First-principles data

Ru3Rh2Al5 (P4/mmm, #123), +2% (100) biaxial strain, out-of-plane dimension fixed; vdW-DF-cx; calculated energy gap: 0.0 eV
NbW2MoSi8 (Cmmm, #65), +1.5% isotropic strain within the (100) plane; DFT-r2SCAN; volume: 14 A^3/atom
Ga2PAs (P3m1, #156); PBEsol+D3; volume: 21 A^3/atom
TaMo3 (Immm, #71); SevenNet-l3i5 (machine-learned potential); formation enthalpy: -0.2 eV per atom